Calculated properties

AuGaTiZn [P-1] / vdW-DF-cx / electronic DOS in a window of about ±0.4 eV centered on the Fermi energy: 0.607 states/eV per atom
Y4CTe2 [P-1], Si substituting for C, 1 in 5 / LDA / electronic DOS in a window of about ±0.4 eV centered on the Fermi energy: 0.673 states/eV per atom